DFT-PBEsol gives Sc2TeSe [R-3m] a mean density of states in a window of roughly ±0.2 eV centred on E_F of 0.566 states/eV per atom, a mean Fermi speed of 3.373 10⁵ m/s, a G_VRH of 37.28 GPa, a polycrystalline Young's modulus (Hill) of 96.67 GPa, a single-crystal elastic constant C11 of 124.2 GPa and a single-crystal elastic constant C12 of 51.24 GPa.
DFT (LDA) gives Ca4HfNb3N8 [R-3m] (remark: doubtful: it includes the strain energy of another functional's geometry) a formation energy from the elements of -1.96 eV/atom.
hybrid DFT (HSE06) gives a (11-20)-oriented surface of rhombohedral La2ZnVO6 [#148] (8.4 Å thick layer) an ionization energy of 5.66 eV.
DFT (r2SCAN) predicts that a (100)-oriented surface of tetragonal Cs2MnF2Cl4 [#139] (3.4 Å thick layer) has a surface energy of 0.16 J m-2.
DFT (r2SCAN) predicts that neutral V_Cu (site 3 of 4) in tetragonal PtPd2Cu9 [#123] (48-site supercell) has a mean density of states in a window of roughly ±0.4 eV centred on E_F of 0.392 states/eV per atom.
DFT (r2SCAN) predicts that Br_Te in wurtzite MgTe (substitution level 1/18) has a cell parameter a of 4.574 angstrom, a c lattice constant of 7.453 angstrom, a mean distance between the dopant and its 4 nearest neighbours of 2.812 angstrom and a ΔV_atom/V_atom of 0.088 %.
DFT-PBEsol predicts that a (100) surface slab of ThPd2Ge2 (about 8 Å thick, with gallium in place of the outermost germanium) has a mean density of states in a window of roughly ±0.2 eV centred on E_F of 0.584 states/eV per atom.
hybrid DFT (HSE06) predicts that a (100)-oriented surface of tetragonal W2Al5 [#127] (13.7 Å thick layer) has a calculated band-gap energy of 0.00 eV.
DFT-PBEsol predicts that a (100)-oriented surface of orthorhombic CuBiO3 [#62] (9.9 Å thick layer) has a mean NN distance of 1.933 angstrom, a film thickness (nucleus to nucleus) of 8.014 angstrom and a smallest interatomic separation of 1.823 angstrom.
DFT-PBEsol gives the (11-20) surface of MgInVCl6 [P312] (6.3 Å film) a net magnetic moment μ of 0.22 μ_B/atom.
r²SCAN-L gives trigonal YFe2O6 [#162] a largest local spin magnetic moment μ_spin of 1.880 μ_B.
DFT (r2SCAN) predicts that Zr_Ta in tetragonal TaMoN [#129] (substitution level 1/8) has a substitution energy of -1.29 eV.